Na4NiPdC12 [P4/mmm] by HSE06 hybrid DFT → formation energy 0.77 eV/atom
Na3Cu3SeS2 [Cmcm] by r2SCAN+rVV10 → formation energy -0.68 eV/atom